Simulation summary

monoclinic ordered Sn₀.₁₂₅Si₀.₁₈₇₅Ge₀.₆₈₇₅ in Pm by LDA -> E_mix (ref. Sn₅Ge₁₁ and Si₅Ge₁₁, both Pm) 20.74 meV per atom
monoclinic ordered Sn₀.₀₆₂₅Si₀.₂₅Ge₀.₆₈₇₅ in Pm by SevenNet-l3i5 (machine-learned potential) -> E_mix (ref. Sn₅Ge₁₁ and Si₅Ge₁₁, both Pm) 17.02 meV per atom